Ge3Si2C [Imm2] | PET-MAD-S 1.6 (machine-learned potential) | compression modulus 102 GPa
CoNiCu [P3m1], Mn incorporated on the Cu sublattice (Mn_Cu), with 25% manganese | PBEsol | near-Fermi-level density of states (DOS, window half-width ≈ 0.4 eV) 1.083 states/eV per atom | spin polarisation in the vicinity of the Fermi level -53.72 % | net magnetic moment of the simulation cell (spin only) 11.93 μB | maximum site-projected spin moment 3.176 μB
BiSbScFeO6 [R3] | LDA | volume per atom 12.7 Å³/atom
Na2MgCl4 [Pbam], (100) surface, 17.2 Å film | PBEsol+D3 (remark: doubtful: it includes the strain energy of another functional's geometry) | γ_surf 0.57 J/m2
Hg2SeTe(110) slab [Pmc2_1], slab thickness = 3.9 Å | LDA | EA 4.50 eV
GeSb2Te4, sheet | optB86b-vdW | calculated largest gap near EF 0.362 eV | calculated electronic gap between occupied and empty levels 0.362 eV
molybdenum diarsenide (MoAs2) [C2/m], (100) surface, slab thickness = 11.8 Å | r2SCAN | near-Fermi-level density of states (DOS, window half-width ≈ 0.2 eV) 0.527 states/eV per atom
ZrTiMoN3 [Pm] | rSCAN | near-Fermi-level density of states (DOS, window half-width ≈ 0.4 eV) 0.321 states/eV per atom